{"compound": "Tl2CdSiTe4", "space_group": "#121", "method": "r2SCAN+rVV10", "theoretical band gap [eV]": 0.91}
{"compound": "SrNi5Sb3", "space_group": "Cmcm", "method": "r²SCAN", "theoretical band gap [eV]": 0.00}
{"compound": "HZO", "space_group": "#115", "method": "HSE06", "theoretical band gap [eV]": 5.96}
{"compound": "CsPuBS4", "space_group": "P-1", "method": "HSE06", "theoretical band gap [eV]": 1.30}
{"compound": "MgCd2Cl6", "space_group": "#12", "method": "HSE06", "theoretical band gap [eV]": 5.21}
{"compound": "V4O7F5", "space_group": "#5", "method": "r2SCAN+U", "theoretical band gap [eV]": 0.00}
{"compound": "Cs4CaMg3F12", "space_group": "#166", "method": "HSE06", "theoretical band gap [eV]": 9.19}
{"compound": "Bi2TiO5", "space_group": "Cmc21", "method": "r²SCAN", "theoretical band gap [eV]": 3.14}
{"compound": "Ga2TeS4", "space_group": "#87", "method": "HSE06", "theoretical band gap [eV]": 2.59}
{"compound": "Na2TiOS2", "space_group": "P21/c", "method": "HSE06", "theoretical band gap [eV]": 3.65}
{"compound": "Ba3RhGa3", "space_group": "#12", "method": "r²SCAN", "theoretical band gap [eV]": 0.00}
{"compound": "C9H6FNO3S", "space_group": "#2", "method": "r2SCAN+rVV10", "theoretical band gap [eV]": 3.27}